First-principles data

compound  space group  system  theory  average outward breathing displacement of the defect's nearest neighbours [Å]  displacement d_max of the most displaced host atom [Å]
Se (selenium)  P3_121  neutral lattice vacancy, 27-atom cell  PBEsol  -0.081  0.157